| Formula | Symmetry | Case | Functional | Remark | Result |
|---|---|---|---|---|---|
| c-SrTiO3:W (Pm-3m) with W_Ti on 12.5% of Ti sites, 2.1×10²¹ cm⁻³ | - | without spin-orbit coupling, periodic arrangement of neutral dopant atoms, undoped bulk r2SCAN cell dimensions | HSE06 on r2SCAN geometries | not checked against measurements | electron Fermi energy (EF − Ec) from the unperturbed host band structure at the same carrier concentration 0.378 eV; rigid-band density of states at the Fermi level of the undoped host at the same electron concentration 1.6e+22 per eV per cm³ |
| cleavage of the Ga–O bond by H2SO4 in water for the Ga(OH)2(H2O)-OGa(OH)2(H2O) cluster model of Ga2O3 | - | reactants plus 3 explicit H2O, preformed etchant complex conc. 1 M, incoming group attaches to the metal first | ωB97M-V/C-PCM//B3LYP-D4 | this method missed its lab check; the metal has fewer neighbors than in many solids, so may react far more easily than its film; the metal may hold too few waters; ωB97M-V's barriers on metals are below measured ones; forms with a further bridge, which can be much lower, were left out | log10 of the pseudo-first-order Eyring rate constant per bond in s⁻¹ at 25 °C and 1 mol/L preassociated etchant 1.9 |
| aqueous cleavage of the Si-Si bond of SiF-Si at a corner of a ten-atom cage cut from silicon and capped with H, as on a (111) face (a cluster model of silicon) by acid hydrolysis with H3O⁺ | - | 3 added explicit waters, c(etchant) = 1 mol/L, along the associative path | ωB97M-V/C-PCM//B3LYP-D4 | this method missed its lab check; the change with temperature is unreliable; rough, as its top isn't a saddle; a lower path may exist; probably too high, as the hydronium must stay beside the bond | log10 of the Eyring rate constant per bond (s⁻¹) at 80 °C and 1 M etchant -17.5; log10 of the Eyring rate constant per bond (s⁻¹) at 160 °C and 1 M etchant -13.8 |
| amorphous HfAl2O5 | - | one H2 molecule, at one cell's lowest site, centred 2.27 Å from the nearest atom of the undisturbed glass, closest contact H to O 2.03 Å, at rest | r2SCAN+rVV10 | a learned potential made the glass; for the intact gas, which may also react with the glass | total Bader charge of the molecule -0.02 e; bond length of the molecule 0.753 Å; maximum atomic displacement of the glass 0.20 Å; strain energy of the glass network 0.11 eV |
| atomic Ni adsorbed on Ni-terminated δ-Ni2Si(100) (axes b < a < c) precovered with 1.9 PF3 per nm² | - | lateral cell area: 1.05 nm² | rev-vdW-DF2 | - | d(Ni_ads–Si_surf), shortest 2.31 Å; d_min(Ni_ads-Ni_surf) 2.35 Å |
| (-111)-oriented monoclinic HfO2 with a hydroxylated surface holding 2.3 terminal OH, 2.3 bridged OH and 2.3 H2O per square nanometre | - | surface Hf atom (bonded to 8 O; 2.2 Å below the adsorbate-free surface's top heavy atom) beside reacted XeF2 (split into Xe (with no bond to the surface) and 2 × F (on Hf)), surface concentration Γ = 0.76 nm⁻² | r2SCAN ΔSCF on r2SCAN+rVV10 geometries | its lab check passed, but had no case like this; other products may be lower; less sure for a transition metal in a compound | hafnium 4f7/2 core-electron binding energy shift (ΔCEBE) from the same level in the substrate 0.11 eV; Hf 4f7/2 core-level shift excluding final-state screening, relative to the same line of the substrate 0.03 eV; final-state contribution to the Hf 4f7/2 core-level shift relative to the substrate peak 0.08 eV |
| decomposition of surface-bound CH3NCH2 to surface-bound CH3NCH and hydrogen adatom on Pt(111) | - | - | RPBE//rev-vdW-DF2 | - | activation energy from the adsorbed reactant 0.53 eV; Ea,app (from the gas-phase reactant) 0.07 eV |
| osmium (Os) | P6_3/mmc, hexagonal | vacancy-assisted La migration, substitutional on the Os site, paired with V_Os | RPBE on r2SCAN geometries | not checked against measurements | barrier to migration parallel to the (001) plane 3.79 eV; upper limit on the migration energy for diffusion in all three dimensions 3.92 eV |
| polar o-ZrO2 with 6.25% of the cations replaced by La and 1.56% of the O sites left vacant as compensation | - | (111) film, -1% biaxial strain, Zr30La2O63 SQS cell, homogeneous polarization switching via Pbcm with O crossing the cation planes | DFT-PBEsol | the same calculation in r2SCAN+rVV10 missed its lab check; real films switch at far lower fields | intrinsic coercive field from the maximum slope of the switching path, forward 14.5 MV/cm; intrinsic coercive field from the maximum slope of the switching path, backward 13.8 MV/cm |
| MgO | Fm-3m | N on O's site next to Na on Mg's site, charge 0, spin 1, about C2v symmetry, nucleus: Mg with 5 O at 2.02 to 2.12 Å and 1 N at 2.22 Å, 2.22 Å from the atom with the most spin, mean of 4 alike | r2SCAN on HSE06 geometries | - | ²⁵Mg nuclear quadrupole coupling constant 1.20 MHz; N↑ − N↓ in the atom's Voronoi cell 0.004 electrons |
| hafnium zirconate (HfZrO4) | Pc, monoclinic | Co_Hf, polar orthorhombic polymorph, (001) planes occupied alternately by hafnium and zirconium, defect with net charge -2, electron spin 3/2 and symmetry close to C1 | PBEsol on HSE06 geometries | - | total net spin on cobalt atoms 2.60 electrons; total net spin on hafnium atoms 0.01 electrons; total net spin on oxygen atoms 0.36 electrons; total net spin on zirconium atoms 0.02 electrons |
| tetragonal (P42/nmc) ZrO2 with Ba on 6.25% of the cation sites and Ta on 12.5% of the cation sites | - | stress-free, one quasi-random Zr26Ta4Ba2O64 cell | r2SCAN+rVV10 | not checked against measurements; the tetragonal cell is distorted, and is tetragonal only on average | isotropic aggregate bulk modulus, (KV + KR)/2 209 GPa; G_VRH 77 GPa |